- KAlZr2O6 (Fm-3m, cubic): MACE-MPA-0 (machine-learned potential) energy of formation -2.4 eV/atom
- ordered Sc0.5Al0.5N (Pna21, orthorhombic): r2SCAN+rVV10 (remark: doubtful: it includes the strain energy of another functional's geometry) energy of formation -1.8 eV/atom
- NdHoNi2O6 (P4/mmm, tetragonal): PBE+U energy of formation -2.3 eV/atom
- Ga2AlBN4 (Cm, monoclinic): PET-MAD-S 1.6 (machine-learned potential) energy of formation -0.8 eV/atom
- Ni5Au7AgIn3 (Amm2, orthorhombic): DFT (PBE) (remark: doubtful: it includes the strain energy of another functional's geometry) energy of formation 0.1 eV/atom
- CdZn6O7 (R3m, rhombohedral): MACE-MPA-0 (machine-learned potential) energy of formation -1.5 eV/atom
- manganese(II) telluride (R-3m, rhombohedral): vdW-DF-cx energy of formation 0.1 eV/atom; vs measured: MnTe (NiAs type, P63/mmc): formation enthalpy = -111.3 kJ/mol
- cubic BaBiO3 (Fm-3m): DFT-LDA (remark: doubtful: it includes the strain energy of another functional's geometry) energy of formation -2.2 eV/atom
- Cd7SeTe6 (R-3m, rhombohedral): DFT-LDA energy of formation -0.3 eV/atom
- Pb2FeNbO6 (P4/mmm): DFT (PBEsol) energy of formation -1.8 eV/atom
- MoVS2Se2 (P-6m2, hexagonal): PET-OMat-S (machine-learned potential) (remark: doubtful: it includes the strain energy of another functional's geometry) energy of formation -0.8 eV/atom
- ordered Hf0.25Zr0.25Ti0.5N (R3m, rhombohedral): r2SCAN meta-GGA (remark: doubtful: it includes the strain energy of another functional's geometry) energy of formation -1.9 eV/atom
- ordered Sc0.5Ga0.5N (P3m1, trigonal): PET-OMAD-S (machine-learned potential) energy of formation -1.1 eV/atom
- Ge2BiSbSe5 (Cm, monoclinic): PET-OMat-S (machine-learned potential) energy of formation -0.2 eV/atom
- ordered Si1.5Sn0.25Ge0.25C (P1, triclinic): optB88-vdW (remark: doubtful: it includes the strain energy of another functional's geometry) energy of formation 0.3 eV/atom
- scandium monogermanide (Cmcm, orthorhombic): PET-OMat-S (machine-learned potential) energy of formation -0.8 eV/atom